AgY3S3TeSe (P-6) | rSCAN (remark: doubtful: it includes the strain energy of another functional's geometry) | formation energy per atom: -1.43 eV/atom
KAuCl2 (Amm2) | PBE (remark: doubtful: it includes the strain energy of another functional's geometry) | formation energy per atom: -0.86 eV/atom
IrCu$_{3}$ (C2/m) | PET-OMat-S (machine-learned potential) | formation energy per atom: 0.08 eV/atom
zinc blende Si$_{0.5}$Ge$_{0.5}$ | LDA | formation energy per atom: 0.02 eV/atom
Ag2MnGeS4 (I-42m) | PBE (remark: not the ground state; doubtful: it includes the strain energy of another functional's geometry) | formation energy per atom: -0.22 eV/atom
Na2BaSnO4 (P-6m2) | r2SCAN (remark: doubtful: it includes the strain energy of another functional's geometry) | formation energy per atom: -1.87 eV/atom
Ti$_{3}$TaSi$_{4}$ (Pmmm) | r2SCAN+rVV10 | formation energy per atom: -0.47 eV/atom
ZrHfNbN$_{3}$ (Imm2) | MACE-MPA-0 (machine-learned potential) | formation energy per atom: -1.52 eV/atom
Ni$_{2}$Zn$_{2}$PAs (P4mm) | PBEsol | formation energy per atom: -0.14 eV/atom
PbGa (I-4m2) | RPBE (remark: doubtful: it includes the strain energy of another functional's geometry) | formation energy per atom: 0.18 eV/atom
Li$_{3}$Ag (P6$_{3}$/mmc) | PBE+D3(BJ) | formation energy per atom: -0.15 eV/atom
ScSbSeTe$_{2}$ (Cm) | rev-vdW-DF2 (remark: doubtful: it includes the strain energy of another functional's geometry) | formation energy per atom: -0.74 eV/atom
LiPdGaF6 (P-31c) | PET-MAD-S 1.6 (machine-learned potential) | formation energy per atom: -2.37 eV/atom
Sn$_{2}$PtS$_{5}$Se (P3m1) | PBE+D3(BJ) | formation energy per atom: -0.47 eV/atom
YMnSi (P4/nmm) | r2SCAN (remark: doubtful: it includes the strain energy of another functional's geometry) | formation energy per atom: -0.60 eV/atom
Cs$_{2}$Pb$_{2}$Cl$_{3}$Br$_{3}$ (Cm) | MACE-MPA-0 (machine-learned potential) | formation energy per atom: -1.55 eV/atom